orthorhombic PtAu [Cmmm, No. 65], (100) surface plane, 6.9 Å film by r2SCAN -> surface energy 1.86 J/m2
orthorhombic ScAgSe2 [P212121, No. 19], (010) surface plane, 9.8 Å film by optPBE-vdW -> surface energy 0.57 J/m2
orthorhombic YZn2Sn2 [Cmcm, No. 63], (001) surface plane, 8.6 Å film by r2SCAN (remark: doubtful: it includes the strain energy of another functional's geometry) -> surface energy 0.87 J/m2
hexagonal Ti6CuGa2 [P-62m, No. 189], (10-10) surface plane, 12.6 Å film by r2SCAN -> surface energy 2.20 J/m2
FeIr5 [Cm], (010) surface, 5.4 Å film by MACE-MPA-0 (machine-learned potential) -> surface energy 2.79 J/m2
hexagonal Ti3Sn, (10-11) surface plane, 10.3 Å film by HISS (remark: doubtful: it includes the strain energy of another functional's geometry) -> surface energy 2.06 J/m2
monoclinic Nb2Te3 [C2/m, No. 12], (100) surface plane, 12.4 Å film by HSE12 (remark: doubtful: it includes the strain energy of another functional's geometry) -> surface energy 0.01 J/m2
rhombohedral CoNiCu2 [R3m, No. 160], (11-20) surface plane, 3.7 Å film by LDA (remark: doubtful: it includes the strain energy of another functional's geometry) -> surface energy 3.00 J/m2